Computed values

Within DFT (PBE), ordered Mg₀.₇₅Zn₀.₂₅O [#65] is found to have an energy relative to the C2/m phase of 0.76 meV/atom, a Hill-averaged shear modulus GH of 108.7 GPa and a polycrystalline Young's modulus (Hill) of 264.6 GPa. Within DFT-LDA, cubic barium bismuth oxide [#225] (remark: doubtful: it includes the strain energy of another functional's geometry) is found to have an energy relative to the C2/m phase of 34.50 meV/atom. Within DFT (PBEsol), gallium sesquioxide [#160] is found to have an energy relative to the C2/m phase of 71.55 meV/atom. trigonal Se [P3221] was studied in revPBE (remark: doubtful: it includes the strain energy of another functional's geometry), where its energy relative to the C2/m phase equals -149.0 meV/atom. Within DFT (r2SCAN), B2 TiCu (remark: doubtful: it includes the strain energy of another functional's geometry) is found to have an energy relative to the C2/m phase of -111.7 meV/atom. Within DFT (PBEsol), NbTi₃O₈ [#186] is found to have an energy relative to the C2/m phase of 69.49 meV/atom. tantalum(IV) telluride [#205] was studied in PET-OMAD-S (machine-learned potential) (remark: doubtful: it includes the strain energy of another functional's geometry), where its energy relative to the C2/m phase equals 445.7 meV/atom. CuIn₃ [#194] was studied in optB88-vdW (remark: doubtful: it includes the strain energy of another functional's geometry), where its energy relative to the C2/m phase equals 68.44 meV/atom. Within DFT (r2SCAN), zinc-blende Si₀.₅Ge₀.₅ [#216] is found to have an energy relative to the C2/m phase of 3.79 meV/atom. ordered Mg₀.₅Zn₀.₅O [#156] was studied in DFT-LDA (remark: doubtful: it includes the strain energy of another functional's geometry), where its energy relative to the C2/m phase equals 13.31 meV/atom. Within SevenNet-l3i5 (machine-learned potential), titanium(II) oxide [#221] is found to have an energy relative to the C2/m phase of 52.50 meV/atom. TiNbN₂ [#141] was studied in PET-OMAD-S (machine-learned potential), where its energy relative to the C2/m phase equals 6.75 meV/atom. bismuth(I) iodide [#194] was studied in r2SCAN+D3(BJ) (remark: doubtful: it includes the strain energy of another functional's geometry), where its energy relative to the C2/m phase equals 850.2 meV/atom. LiCuO₂ [#156] was studied in DFT (PBEsol) (remark: doubtful), where its energy relative to the C2/m phase equals 166.3 meV/atom. Within PBEsol+SOC, SnSi₂ [#225] (remark: doubtful: it includes the strain energy of another functional's geometry) is found to have an energy relative to the C2/m phase of 587.4 meV/atom. tungsten diphosphide [#205] was studied in PET-OMAD-S (machine-learned potential), where its energy relative to the C2/m phase equals 846.3 meV/atom. Within DFT (PBEsol), ordered Hf₀.₅Zr₀.₅O₂ [#88] (remark: doubtful: it includes the strain energy of another functional's geometry) is found to have an energy relative to the C2/m phase of -21.76 meV/atom. MgAg₂ [#15] was studied in LAK (remark: doubtful: it includes the strain energy of another functional's geometry), where its energy relative to the C2/m phase equals -17.02 meV/atom. vanadium(IV) oxide [#141] was studied in MACE-MPA-0 (machine-learned potential), where its energy relative to the C2/m phase equals 20.62 meV/atom. ordered PbS₀.₅Se₀.₅ [#166] was studied in DFT (PBE), where its energy relative to the C2/m phase equals -1.31 meV/atom. Within MACE-MPA-0 (machine-learned potential), gadolinium sesquioxide [#115] is found to have an energy relative to the C2/m phase of 179.7 meV/atom. PdNi [#221] was studied in DFT-LDA (remark: doubtful: it includes the strain energy of another functional's geometry), where its energy relative to the C2/m phase equals 53.02 meV/atom. Within DFT (PBEsol), cubic cobalt monogermanide is found to have an energy relative to the C2/m phase of -7.18 meV/atom.